Computed values

Calculations on a sheet of SnO (Pnma) (2 layers) with optB88-vdW yield an ionization potential (IP) of 5.3 eV. As measured, SnO (P4/nmm) has an ionisation energy of 4.65 eV (film, p-type, measured in air, photoelectron spectroscopy in air).

With PET-OMat-S+D3(BJ) (machine-learned potential), we obtain for LaOBiS2 (P4/nmm) an average volume per atom of 22 A^3/atom.

Calculations on the (100) face of tetragonal BaCuNiAs2 (I-4m2) (8.4 Å film) with PBE yield a WF of 3.8 eV.

With r2SCAN, we obtain for the (11-20) face of hexagonal K2CdZnBi2 (P-6m2) (4.8 Å film) an ionization potential (IP) of 3.7 eV.

With MS2, we obtain for a neutral Ge vacancy (next to 1 Ge and 3 Sn) in SnGeSi (P3m1) (24-atom cell) an average DOS within approximately ±0.4 eV of the Fermi level of 0.211 states/eV per atom.

Calculations on tetragonal SrWO4 with HSE06 yield a computed widest DOS gap near the Fermi level EF of 5.858 eV and a computed HOMO-LUMO gap of 5.858 eV.

Calculations on a thin (001)-oriented layer of TaSi2 (about 8 Å thick, with Ge for the outermost Si) with PBEsol yield an average DOS within approximately ±0.2 eV of the Fermi level of 0.555 states/eV per atom.

Calculations on the (11-20) face of rhombohedral GaAlO3 (R3c) (7.4 Å film) with PBE+D3 (remark: doubtful: it includes the strain energy of another functional's geometry) yield a surface energy γ of 2.0 J/m2.

With r2SCAN, we obtain for tetragonal AlGaN2 (P4/mmm) an alloy formation enthalpy from the Fm-3m parent compounds AlN and GaN of 40.90 meV/atom.

With PET-OMat-S (machine-learned potential), we obtain for CoCu (P-6m2) an average volume per atom of 11 A^3/atom.

With PBEsol, we obtain for neutral ruthenium on the phosphorus site in skutterudite LaRu4P12 (34-atom cell) an average DOS within approximately ±0.4 eV of the Fermi level of 0.281 states/eV per atom.

With PBE, we obtain for orthorhombic MgCd3HgTe5 (Imm2) an average electron effective mass of 0.05 m_e.